crystal	case	method	result
wurtzite Ga0.75Sc0.25N with 8.33% Lu on the cation sublattice	stress-free, one quasi-random Ga32Sc12Lu4N48 cell	r2SCAN+rVV10	mean Bader net atomic charge on gallium 1.64 e; mean Bader net atomic charge on lutetium 1.94 e; mean Bader net atomic charge on scandium 1.89 e; mean Bader net atomic charge on nitrogen -1.73 e
rock salt GaN with Mg on 16.7% of the cation sites and Hf on 16.7% of the cation sites	stress-free, one quasi-random Ga32Mg8Hf8N48 cell	r2SCAN+rVV10	mean Bader net atomic charge on gallium 1.72 e; mean Bader net atomic charge on hafnium 2.42 e; mean Bader net atomic charge on magnesium 1.72 e; mean Bader net atomic charge on nitrogen -1.84 e
zinc blende GaN co-doped with 33.3% Mg and 16.7% Nb on the cation sites	stress-free, one quasi-random Ga24Mg16Nb8N48 cell	r2SCAN+rVV10	mean Bader net atomic charge on gallium 1.62 e; mean Bader net atomic charge on niobium 2.31 e; mean Bader net atomic charge on magnesium 1.69 e; mean Bader net atomic charge on nitrogen -1.76 e
layered hexagonal (held flat) GaN with Zn on 16.7% of the cation sites and Si on 16.7% of the cation sites	stress-free, one quasi-random Ga32Zn8Si8N48 cell	r2SCAN+rVV10	mean Bader net atomic charge on gallium 1.70 e; mean Bader net atomic charge on zinc 1.15 e; mean Bader net atomic charge on silicon 3.12 e; mean Bader net atomic charge on nitrogen -1.85 e
layered hexagonal GaN doped with 16.7 cat% B, held flat	clamped to the wurtzite phase's (0001) plane at 0% biaxial strain, one quasi-random Ga40B8N48 cell	r2SCAN+rVV10	mean Bader net atomic charge on gallium 1.68 e; mean Bader net atomic charge on boron 2.28 e; mean Bader net atomic charge on nitrogen -1.78 e
layered hexagonal (held flat) GaN with In on 33.3% of the cation sites	clamped to the wurtzite phase's (0001) plane at +2% biaxial strain, one quasi-random Ga32In16N48 cell	r2SCAN+rVV10	mean Bader net atomic charge on gallium 1.68 e; mean Bader net atomic charge on indium 1.63 e; mean Bader net atomic charge on nitrogen -1.66 e
wurtzite-structure GaN containing 25 at.% zinc and 25 at.% zirconium relative to total cations	stress-free, one quasi-random Ga24Zn12Zr12N48 cell	r2SCAN+rVV10	mean Bader net atomic charge on gallium 1.64 e; mean Bader net atomic charge on zinc 1.10 e; mean Bader net atomic charge on zirconium 2.30 e; mean Bader net atomic charge on nitrogen -1.67 e
wurtzite GaN with La on 16.7% of the cation sites	(0001) film at +3% biaxial strain, one quasi-random Ga40La8N48 cell	r2SCAN+rVV10	mean Bader net atomic charge on gallium 1.61 e; mean Bader net atomic charge on lanthanum 1.87 e; mean Bader net atomic charge on nitrogen -1.65 e
wurtzite Ga0.75Sc0.25N with Lu on 16.7% of the cation sites	stress-free, one quasi-random Ga28Sc12Lu8N48 cell	r2SCAN+rVV10	mean Bader net atomic charge on gallium 1.63 e; mean Bader net atomic charge on lutetium 1.94 e; mean Bader net atomic charge on scandium 1.89 e; mean Bader net atomic charge on nitrogen -1.75 e
wurtzite GaN with 33.3% Dy on the cation sublattice	stress-free, one quasi-random Ga32Dy16N48 cell	r2SCAN+rVV10	mean Bader net atomic charge on gallium 1.62 e; mean Bader net atomic charge on dysprosium 1.89 e; mean Bader net atomic charge on nitrogen -1.71 e
wurtzite Ga0.75Sc0.25N with 8.33% La on the cation sublattice	stress-free, one quasi-random Ga32Sc12La4N48 cell	r2SCAN+rVV10	mean Bader net atomic charge on gallium 1.63 e; mean Bader net atomic charge on lanthanum 1.83 e; mean Bader net atomic charge on scandium 1.89 e; mean Bader net atomic charge on nitrogen -1.71 e
GaN in the flat-layer P6_3/mmc-type hexagonal structure (planarity imposed), with Ca on 16.7% and Ti on 16.7% of cation sites	stress-free, one quasi-random Ga32Ca8Ti8N48 cell	r2SCAN+rVV10	mean Bader net atomic charge on gallium 1.66 e; mean Bader net atomic charge on calcium 1.43 e; mean Bader net atomic charge on titanium 2.05 e; mean Bader net atomic charge on nitrogen -1.69 e
monoclinic (P21/c) ZrO2 with Ga on 6.25% of the cation sites and compensating vacancies on 1.56% of the O sites	clamped to the polar phase's (111) plane at +2% biaxial strain, in its own lowest orientation, one quasi-random Zr30Ga2O63 cell	r2SCAN+rVV10	mean Bader net atomic charge on gallium 1.99 e; mean Bader net atomic charge on zirconium 2.68 e; mean Bader net atomic charge on oxygen -1.34 e
wurtzite GaN with 8.33% Y on the cation sublattice	(0001) film at +1% biaxial strain, one quasi-random Ga44Y4N48 cell	r2SCAN+rVV10	mean Bader net atomic charge on gallium 1.65 e; mean Bader net atomic charge on yttrium 2.01 e; mean Bader net atomic charge on nitrogen -1.68 e
layered hexagonal GaN doped with 16.7 cat% Gd, held flat	clamped to the wurtzite phase's (0001) plane at +3% biaxial strain, one quasi-random Ga40Gd8N48 cell	r2SCAN+rVV10	mean Bader net atomic charge on gallium 1.66 e; mean Bader net atomic charge on gadolinium 1.91 e; mean Bader net atomic charge on nitrogen -1.70 e
wurtzite Ga0.75Sc0.25N with 4.17% Lu on the cation sublattice	stress-free, one quasi-random Ga34Sc12Lu2N48 cell	r2SCAN+rVV10	mean Bader net atomic charge on gallium 1.64 e; mean Bader net atomic charge on scandium 1.89 e; mean Bader net atomic charge on lutetium 1.95 e; mean Bader net atomic charge on nitrogen -1.72 e
layered hexagonal (held flat) GaN with In on 50% of the cation sites	stress-free, one quasi-random Ga24In24N48 cell	r2SCAN+rVV10	mean Bader net atomic charge on gallium 1.67 e; mean Bader net atomic charge on indium 1.63 e; mean Bader net atomic charge on nitrogen -1.65 e
wurtzite GaN with Nd on 8.33% of the cation sites	stress-free, one quasi-random Ga44Nd4N48 cell	r2SCAN+rVV10	mean Bader net atomic charge on gallium 1.65 e; mean Bader net atomic charge on neodymium 1.89 e; mean Bader net atomic charge on nitrogen -1.67 e
wurtzite GaN with 50% Sc on the cation sublattice	stress-free, one quasi-random Ga24Sc24N48 cell	r2SCAN+rVV10	mean Bader net atomic charge on gallium 1.64 e; mean Bader net atomic charge on scandium 1.89 e; mean Bader net atomic charge on nitrogen -1.76 e
layered hexagonal (held flat) GaN with Sc on 25% of the cation sites, with the dopants confined to every second basal plane	stress-free, Ga36Sc12N48 cell	r2SCAN+rVV10	mean Bader net atomic charge on gallium 1.68 e; mean Bader net atomic charge on scandium 1.90 e; mean Bader net atomic charge on nitrogen -1.74 e
layered hexagonal GaN doped with 4.17 cat% Gd, held flat	stress-free, one quasi-random Ga46Gd2N48 cell	r2SCAN+rVV10	mean Bader net atomic charge on gallium 1.70 e; mean Bader net atomic charge on gadolinium 1.90 e; mean Bader net atomic charge on nitrogen -1.71 e
polar orthorhombic (Pca21) Hf0.5Zr0.5O2 with Ga on 6.25% of the cation sites and compensating vacancies on 1.56% of the O sites	clamped to the polar phase's (111) plane at -1% biaxial strain, in its own lowest orientation, one quasi-random Hf15Zr15Ga2O63 cell	r2SCAN+rVV10	mean Bader net atomic charge on gallium 2.01 e; mean Bader net atomic charge on hafnium 2.73 e; mean Bader net atomic charge on zirconium 2.69 e; mean Bader net atomic charge on oxygen -1.35 e
P6_3mc GaN	(0001) film at +2% biaxial strain	r2SCAN+rVV10	mean Bader net atomic charge on gallium 1.66 e; mean Bader net atomic charge on nitrogen -1.66 e
zinc blende GaN co-doped with 16.7% Zn and 16.7% Ti on the cation sites	stress-free, one quasi-random Ga32Zn8Ti8N48 cell	r2SCAN+rVV10	mean Bader net atomic charge on gallium 1.65 e; mean Bader net atomic charge on titanium 2.03 e; mean Bader net atomic charge on zinc 1.11 e; mean Bader net atomic charge on nitrogen -1.62 e
layered hexagonal (held flat) GaN with In on 41.7% of the cation sites	stress-free, one quasi-random Ga28In20N48 cell	r2SCAN+rVV10	mean Bader net atomic charge on gallium 1.67 e; mean Bader net atomic charge on indium 1.63 e; mean Bader net atomic charge on nitrogen -1.65 e
layered hexagonal GaN doped with 33.3 cat% Sc, held flat	clamped to the wurtzite phase's (0001) plane at +2% biaxial strain, one quasi-random Ga32Sc16N48 cell	r2SCAN+rVV10	mean Bader net atomic charge on gallium 1.68 e; mean Bader net atomic charge on scandium 1.89 e; mean Bader net atomic charge on nitrogen -1.75 e
antipolar orthorhombic (Pbca) HfO2 with Ga on 12.5% of the cation sites and Ta on 12.5% of the cation sites	stress-free, one quasi-random Hf24Ga4Ta4O64 cell	r2SCAN+rVV10	mean Bader net atomic charge on gallium 2.02 e; mean Bader net atomic charge on hafnium 2.73 e; mean Bader net atomic charge on tantalum 3.04 e; mean Bader net atomic charge on oxygen -1.34 e
B1-phase Ga0.75Sc0.25N with In occupying 2.08% of cation sites	stress-free, one quasi-random Ga35Sc12InN48 cell	r2SCAN+rVV10	mean Bader net atomic charge on gallium 1.72 e; mean Bader net atomic charge on scandium 1.92 e; mean Bader net atomic charge on indium 1.69 e; mean Bader net atomic charge on nitrogen -1.77 e
wurtzite GaN with 50% Sc on the cation sublattice	(0001) film at -3% biaxial strain, one quasi-random Ga24Sc24N48 cell	r2SCAN+rVV10	mean Bader net atomic charge on gallium 1.64 e; mean Bader net atomic charge on scandium 1.87 e; mean Bader net atomic charge on nitrogen -1.76 e
layered hexagonal (held flat) Ga0.75Sc0.25N with Al on 16.7% of the cation sites	stress-free, one quasi-random Ga28Sc12Al8N48 cell	r2SCAN+rVV10	mean Bader net atomic charge on gallium 1.68 e; mean Bader net atomic charge on aluminum 2.51 e; mean Bader net atomic charge on scandium 1.90 e; mean Bader net atomic charge on nitrogen -1.87 e
rock salt GaN with Lu on 41.7% of the cation sites	stress-free, one quasi-random Ga28Lu20N48 cell	r2SCAN+rVV10	mean Bader net atomic charge on gallium 1.62 e; mean Bader net atomic charge on lutetium 1.98 e; mean Bader net atomic charge on nitrogen -1.77 e
wurtzite-structure GaN containing 8.33 at.% zinc and 8.33 at.% germanium relative to total cations	stress-free, one quasi-random Ga40Zn4Ge4N48 cell	r2SCAN+rVV10	mean Bader net atomic charge on gallium 1.67 e; mean Bader net atomic charge on zinc 1.12 e; mean Bader net atomic charge on germanium 2.06 e; mean Bader net atomic charge on nitrogen -1.66 e